DFT results

GdZn2Ge2 in I4/mmm | r²SCAN | net magnetic moment 1.42 μB/atom
BaP₂O₄H₄ in No. 68, uniaxially strained by +1% along [001] | LDA | calculated smallest direct gap 4.797 eV